Calculated properties

Task: estimate the GFN1-xTB (tight binding) result for C4Ti2VZr [C2/m, #12] (-1.2% (001) biaxial strain).
Answer: atomic volume 9.7 Å³ per atom

Q: What does r2SCAN meta-GGA give for Ge2MoSi4Ti2 [C222, #21] (-0.75% (100) biaxial strain)?
A: The longest Ge bond length in the first coordination shell is 2.751 angstrom and the lattice strain Δd/d0 of the (100) planes is 0.271 %.